Calculated properties

- clean (110) facet of W, reaction CHO2* + H2 → HCOOH + H* at a full inhibitor layer of HCOOH (bound by HCOOH → CHO2* + ½ H2; 7.4 per nm²), in-plane cell area 1.48 nm², pressure of the gas 10 Pa: transition-state theory on optB88-vdW//r2SCAN+rVV10 (remark: r2SCAN+rVV10 missed its lab check on layers' densities and losses; a higher saddle may lie on the way) Arrhenius activation energy of the reaction from the adsorbed state (250 °C) 0.99 eV, log10 of the rate constant of the reaction from the adsorbed state in s⁻¹ (250 °C) 2.1, log10 of the reverse rate constant in s⁻¹ (250 °C) 12.9, log10 of the reaction probability per collision (250 °C) -16.7
- clean Ru(0001) against amorphous HfO2 bearing 6.7 F/nm², initial uptake of tricarbonyl(trimethylenemethane)ruthenium with no inhibitor, precursor pressure of 10 Pa: transition-state theory on rev-vdW-DF2//r2SCAN+rVV10 (no better than guessing on published processes) (remark: this method missed its lab check on sticking probabilities; first steps on ideal surfaces, not a film's selectivity; one patch of a glass that a learned potential made; the slab has a lower form; this approach missed its lab check on selectivity; uptake on Ru(0001) may be too high) log10 of the uptake rate on Ru(0001) over that on fluorinated HfO2 (150 °C) 16.7, log10 of the uptake rate on Ru(0001) over that on fluorinated HfO2 (250 °C) 14.5, log10 of the uptake rate on Ru(0001) over that on fluorinated HfO2 (350 °C) 12.9
- methylated a-SiO2 (SiOCH model) with 2.8 Si-CH3 and 1.4 OH per nm², (1,3-cyclohexadiene)(methylcyclopentadienyl)iridium adsorbed on a full inhibitor layer of (dimethylamino)trimethylsilane (bound by SiMe3(NMe2) + H* → SiC3H9* + C2H7N; 0.7 per nm²), in-plane cell area 1.45 nm², pressure of the gas 10 Pa: transition-state theory on r2SCAN+rVV10 (remark: not checked against measurements; one patch of a glass that a learned potential made; the slab may have a lower form; with estimated vibrations) log10 of the equilibrium fractional coverage by the intact molecule, ignoring reactions (250 °C) -8.9
- clean (0001) facet of Ru, reaction [C8H17O3P]H* + Hf(NMe2)4 → [C8H17O3P]Hf(NMe2)3* + HNMe2 (Hf(NMe2)4 = tetrakis(dimethylamido)hafnium) at a full inhibitor layer of octylphosphonic acid (bound by OctPO3H2 → PC8H18O3* + ½ H2; 5.7 per nm²), less one molecule per cell,, in-plane cell area 1.57 nm², pressure of the gas 10 Pa: transition-state theory on optB88-vdW//r2SCAN+rVV10 (remark: not checked against measurements; a lower path may exist; from a constrained structure, not a true saddle; the reference layer relaxed to a lower form; with estimated vibrations) Arrhenius activation energy of the reaction from the adsorbed state (250 °C) 5.78 eV, log10 of the rate constant of the reaction from the adsorbed state in s⁻¹ (250 °C) -47.0, log10 of the reaction probability per collision (250 °C) -57.5
- clean (110) facet of Mo, reaction Mo(MeCp)(CO)2(NO) → O* + C8H7MoNO2* (Mo(MeCp)(CO)2(NO) = dicarbonyl(methylcyclopentadienyl)(nitrosyl)molybdenum) at a full inhibitor layer of aniline (bound by aniline → C6H6N* + ½ H2; 2.6 per nm²), supercell area of 1.54 nm²: r2SCAN+rVV10 (remark: other bonds change too; the inhibitors move aside, over an unknown barrier) Bader charge of the reacting N atom at the transition state -0.89 e, Bader charge of the reacting O atom at the transition state -0.85 e
- aminated m-HfO2(001) slab carrying bridge-bonded NH2 (3.8 nm⁻²) and bridge-bonded OH (3.8 nm⁻²), MoO2Cl2 adsorbed, supercell area of 1.06 nm²: ωB97M-V//r2SCAN+rVV10 (remark: not checked against measurements; the slab has a lower form) molecular adsorption energy (negative if bound) -2.01 eV
- bare Cu(111), reaction Si2Cl6 → Si2Cl5* + Cl* at a full inhibitor layer of aniline (bound by aniline → C6H6N* + ½ H2; 5.4 per nm²), less one molecule per cell,, 1.48 nm² cell: rev-vdW-DF2//r2SCAN+rVV10 (remark: not checked against measurements; the inhibitors move aside, over an unknown barrier) reaction energy (from the separated reactants to the adsorbed products) 1.36 eV
- clean TiN(100), reaction 2 PC4H10O3* → PC4H10O2* + PC4H9O3* + HO* at a full inhibitor layer of butylphosphonic acid (bound by BuPO3H2 → PC4H10O3* + ½ H2; 5.6 per nm²), supercell area of 1.78 nm²: transition-state theory on rev-vdW-DF2//r2SCAN+rVV10 (remark: r2SCAN+rVV10 missed its lab check on layers' densities and losses; with estimated vibrations) Arrhenius activation energy of the forward reaction (250 °C) 2.62 eV, log10 of the rate constant of the forward reaction in s⁻¹ (250 °C) -11.9, log10 of the forward rate per site in s⁻¹, ignoring the reverse reaction (250 °C) -11.9
- bare Pt(111), HfCl4 adsorbed on a full inhibitor layer of pyridine (bound by pyridine → C5H4N* + ½ H2; 4.2 per nm²), less one molecule per cell,, 1.67 nm² cell: transition-state theory on r2SCAN+rVV10 (remark: not checked against measurements; it binds more strongly between the inhibitors; rates may be too high at low temperature; with estimated vibrations) Arrhenius activation energy of molecular desorption (250 °C) 0.85 eV, log10 of the prefactor of molecular desorption in s⁻¹ (250 °C) 17.2, log10 of the rate constant of molecular desorption in s⁻¹ (150 °C) 7.0, log10 of the rate constant of molecular desorption in s⁻¹ (250 °C) 9.0, log10 of the rate constant of molecular desorption in s⁻¹ (350 °C) 10.3
- w-CoO(0001) with a bridging OH density of 5.7 × 10¹⁴ cm⁻² (Co native oxide model), reaction [C4H9O3P]H* + Ru(EtCp)2 → [C4H9O3P]Ru(EtCp)* + EtCpH (Ru(EtCp)2 = bis(ethylcyclopentadienyl)ruthenium) at a full inhibitor layer of butylphosphonic acid (bound by BuPO3H2 → PC4H10O3* + H*; 2.8 per nm²), supercell area of 1.40 nm²: r2SCAN+rVV10 (remark: an unconfirmed saddle) reacting H-C distance at the transition state 1.39 Å, reacting Ru-O distance at the transition state 2.25 Å, reacting O-H distance at the transition state 1.22 Å, reacting Ru-C distance at the transition state (shortest of 5) 2.15 Å, reacting Ru-C distance at the transition state (longest of 5) 2.94 Å
- native tungsten oxide, modeled as amorphous WO3 with 4.1 OH groups per nm², relative to amorphous SiO2 with 4.1 OH groups per nm², initial uptake of (2,4-dimethylpentadienyl)(ethylcyclopentadienyl)ruthenium with no inhibitor, precursor pressure of 10 Pa: transition-state theory on optB88-vdW//r2SCAN+rVV10 (no better than guessing on published processes) (remark: r2SCAN+rVV10 missed its lab check on sticking probabilities; first steps on ideal surfaces, not a film's selectivity; one patch of a glass that a learned potential made; the slab has a lower form; this approach missed its lab check on selectivity; uptake on SiO2 is rough) log10 of the uptake rate on oxidised W over that on SiO2 (250 °C) 4.3, log10 of the uptake rate on oxidised W over that on SiO2 (350 °C) 3.4
- amorphous Al2O3 with 7.2 OH per nm², reaction O-H* + MoO2(acac)2 → O-MoO2(acac)* + Hacac (MoO2(acac)2 = bis(acetylacetonato)dioxomolybdenum) at a full inhibitor layer of acetic acid (bound by AcOH + OH* → C2H3O2* + H2O; 5.4 per nm²), 1.11 nm² cell: r2SCAN+rVV10 (remark: one patch of a glass that a learned potential made; the inhibitors move aside, over an unknown barrier; the reference layer relaxed to a lower form; the slab has a lower form) Bader charge of the reacting H atom at the transition state 0.65 e, Bader charge of the reacting Mo atom at the transition state 2.75 e
- amorphous Si3N4 with 4.3 NH2 and 4.3 NH per nm², carrying the product of N-H* + Ru(acac)2(CO)2 → N-Ru(acac)(CO)2* + Hacac, reaction Ru(acac)(CO)2* + H2 → RuH(CO)2* + Hacac, 2.33 nm² cell, gas at 10 Pa: transition-state theory on r2SCAN+rVV10 (remark: not checked against measurements; its edge-sharing tetrahedra may be unusually reactive; one patch of a glass that a learned potential made; the precursor's own reaction is doubtful; the slab has a lower form) Arrhenius activation energy of the reaction from the adsorbed state (250 °C) 0.93 eV, log10 of the prefactor of the reaction from the adsorbed state in s⁻¹ (250 °C) 12.5, log10 of the rate constant of the reaction from the adsorbed state in s⁻¹ (250 °C) 3.5, log10 of the reverse rate constant in s⁻¹ (250 °C) 8.5, log10 of the reaction probability per collision (250 °C) -8.3
- bare Cu(111) versus methylated amorphous SiO2 (a model of SiOCH), with 2.8 Si-CH3 and 1.4 OH per nm², initial uptake of bis(acetylacetonato)dicarbonylruthenium with no inhibitor, precursor at 10 Pa: transition-state theory on r2SCAN+rVV10 (no better than guessing on published processes) (remark: this method missed its lab check on sticking probabilities; first steps on ideal surfaces, not a film's selectivity; one patch of a glass that a learned potential made; the slab may have a lower form; this approach missed its lab check on selectivity; uptake on Cu(111) may be too high) log10 of the uptake rate on Cu(111) over that on SiOCH (250 °C) 10.6, log10 of the uptake rate on Cu(111) over that on SiOCH (350 °C) 9.0
- bare TaN(100) (cubic, distorted), reaction [C2H5O]* + HfCl4 → Cl* + [C2H5O]HfCl3 at a full inhibitor layer of ethanol (bound by EtOH → C2H5O* + ½ H2; 7.8 per nm²), less one molecule per cell,, in-plane cell area 1.54 nm², pressure of the gas 10 Pa: transition-state theory on rev-vdW-DF2//r2SCAN+rVV10 (remark: not checked against measurements; a higher saddle may lie on the way; an unconfirmed saddle; its electronic state is in doubt; the ideal slab's distortion is peculiar to this cell; with estimated vibrations) Arrhenius activation energy of the reaction from the adsorbed state (250 °C) 2.62 eV, log10 of the rate constant of the reaction from the adsorbed state in s⁻¹ (250 °C) -13.6, log10 of the reaction probability per collision (250 °C) -28.0
- a-MoO3 surface (4.1 OH nm⁻²) representing the native oxide of molybdenum, reaction [C2H5O]* + MoO2Cl2 → Cl* + [C2H5O]MoO2Cl at a full inhibitor layer of ethanol (bound by EtOH + OH* → C2H5O* + H2O; 3.4 per nm²), less one molecule per cell,, in-plane cell area 1.46 nm², pressure of the gas 10 Pa: transition-state theory on HSE06-D3(BJ)//r2SCAN+rVV10 (remark: not checked against measurements; in the adsorbed product the ligand only bridges to the surface; one patch of a glass that a learned potential made; with estimated vibrations) Arrhenius activation energy of desorption of the gaseous product (400 °C) 0.86 eV, log10 of the rate constant of desorption of the gaseous product in s⁻¹ (400 °C) 12.9
- (2×1)-reconstructed Si(100) with each dimer capped by one NH2 and one H (NH2 groups all on the same side of the row), MoCl5 adsorbed on a full inhibitor layer of butanethiol (bound by BuSH + NH2* → C4H9S* + NH3; 3.4 per nm²), less one molecule per cell,, in-plane cell area 1.18 nm², pressure of the gas 10 Pa: transition-state theory on optB88-vdW//r2SCAN+rVV10 (remark: not checked against measurements; with estimated vibrations) log10 of the equilibrium fractional coverage by the intact molecule, ignoring reactions (400 °C) -4.1
- amorphous TiO2 with 4.1 OH per nm², carrying the product of Ru(acac)2(CO)2 → Ru(acac)2(CO)* + CO, reaction Ru(acac)2(CO)* + H2 → RuH(acac)(CO)* + Hacac, supercell area of 1.46 nm²: r2SCAN+rVV10 (remark: one patch of a glass that a learned potential made) H-O distance at the transition state (a bond that the reaction forms) 1.17 Å, Ru-H distance at the transition state (a bond that the reaction forms) 1.64 Å, H-H distance at the transition state (a bond that the reaction breaks) 1.12 Å, Ti-O distance at the transition state (a bond that the reaction breaks, shorter of two) 2.22 Å, Ti-O distance at the transition state (a bond that the reaction breaks, longer of two) 2.23 Å, Ru-O distance at the transition state (a bond that the reaction breaks, shorter of two) 2.16 Å
- bare Co(0001), reaction MoCl5 → MoCl4* + Cl* at a full inhibitor layer of butanethiol (bound by BuSH → C4H9S* + ½ H2; 6.1 per nm²), 1.47 nm² cell, gas at 10 Pa: transition-state theory on r2SCAN+rVV10 (remark: not checked against measurements; a surface atom is drawn up, over an unknown barrier; from a constrained structure, not a true saddle; the adsorbed precursor is ionized, so this holds only at about one per cell; with estimated vibrations) log10 of the prefactor of the reaction from the adsorbed state in s⁻¹ (400 °C) 12.1, log10 of the rate constant of the reaction from the adsorbed state in s⁻¹ (400 °C) -7.2
- Si0.5Ge0.5(100), with OH on each dimer's Si and H on its Ge, on alternate sides of the row, reaction O-H* + RuO4 → O-RuO3(OH)*, 1.22 nm² cell, gas at 10 Pa: transition-state theory on r2SCAN+rVV10 (remark: this method missed its lab check on sticking probabilities; a lower path may exist; a lower, reacted state exists; an electron probably moves on adsorption; one random arrangement of the alloy; the product can fall back, so it assumes a further step that takes 1 s; with estimated vibrations) log10 of the net rate per site in s⁻¹, ignoring competing reactions (150 °C) -6.3, log10 of the net rate per site in s⁻¹, ignoring competing reactions (250 °C) -7.7, log10 of the net rate per site in s⁻¹, ignoring competing reactions (350 °C) -8.6, log10 of the net rate per site in s⁻¹, ignoring competing reactions (450 °C) -9.3
- amorphous WO3 with 4.1 OH per nm² (a model of tungsten's native oxide), carrying the product of Ru(PhEt)(Et-chd) → Ru(PhEt)* + Et-chd, reaction Ru(PhEt)* + H2 → Ru(H2)* + PhEt, supercell area of 1.46 nm²: optB88-vdW//r2SCAN+rVV10 (remark: not checked against measurements; a lower path may exist; a spin crossing wasn't calculated; its electronic state is in doubt; one patch of a glass that a learned potential made; the precursor's own reaction is doubtful; the products lie above the transition state; the saddle covers only an earlier part of the step) activation barrier (from the adsorbed state) 0.50 eV, transition-state energy (relative to the separated reactants) 0.36 eV